Task: estimate the HSE06+D3(BJ) result for HfZrSnSe6 [P312, No. 149].
Answer: average volume per atom 24 Å³ per atom

Q: What does r2SCAN+SOC give for HfGa2Al3 [P-4m2, No. 115]?
A: The electronic DOS in a window of about ±0.2 eV centered on the Fermi energy is 0.338 states/eV per atom.

Q: What does HSEsol+SOC give for AlHf4N4 [I4/m, No. 87] (at 4 gigapascals)?
A: The electronic DOS in a window of about ±0.2 eV centered on the Fermi energy is 0.349 states/eV per atom.

Task: estimate the optB88-vdW result for ZnInGaSnN4 [Pm, No. 6].
Answer: average volume per atom 14 Å³ per atom

Q: What does HSE give for MoNiSi [Imma, No. 74] (remark: doubtful: it includes the strain energy of another functional's geometry)?
A: The ΔEf is -0.5 eV/atom.

Q: What does DD-r2SCANH give for Be2Ge2P3Sb [C2, No. 5]?
A: The theoretical bandgap is 1.0 eV.

Task: estimate the mBEEF result for Sn2CGe [I-42d] (remark: doubtful: it includes the strain energy of another functional's geometry).
Answer: ΔEf 0.5 eV/atom

Task: estimate the PET-OMAD-S+D3(BJ) (machine-learned potential) result for InAlSTe [Pm, No. 6] ((001) in-plane biaxial strain of -1%) (remark: doubtful: it relaxed to a cell whose proportions differ from the given one's by over 8%).
Answer: energy relative to the unstrained structure 0.934 meV/atom and average in-plane stress (tensile positive) -0.656 GPa

Task: estimate the MACE-MPA-0 (machine-learned potential) result for Ba2SrLa4O9 [R3, No. 146].
Answer: ΔEf -3.2 eV/atom

Task: estimate the r²SCAN result for SiSe2 [I-42d, No. 122] ((001) in-plane biaxial strain of +2.4%).
Answer: energy relative to the unstrained structure 1.923 meV/atom and average in-plane stress (tensile positive) 0.518 GPa

Task: estimate the r²SCAN result for Ag2AsPN4 [I-4, No. 82].
Answer: mean high-frequency relative permittivity 5.992 and polarization-averaged long-wavelength refractive index 2.448

Q: What does GAM give for MgAl2O4 [R3m, No. 160]?
A: The ΔEf is -2.4 eV/atom.
When MgAl2O4 (Fd-3m) is measured, the formation enthalpy is -2299.1 kJ/mol, or -3.4041 eV/atom (298.15 K, oxide melt solution calorimetry).

Task: estimate the r2SCAN+rVV10 result for SnSe [P3m1, No. 156] (fixed GeSe cell) (remark: without LO-TO splitting).
Answer: highest phonon wavenumber at q = 0 (without LO–TO splitting) 221 cm⁻¹

Q: What does DFT-LDA give for Ca4AsSbO [I4mm, No. 107] ((100) in-plane biaxial strain of +0.8%)?
A: The theoretical bandgap is 0.9 eV.

Task: estimate the GGA-PBEsol result for NiCo2Si2 [P3m1, No. 156].
Answer: average volume per atom 12 Å³ per atom

Task: estimate the TPSS result for Cd3GeI8 [R-3m, No. 166] (remark: doubtful: it includes the strain energy of another functional's geometry).
Answer: ΔEf -0.6 eV/atom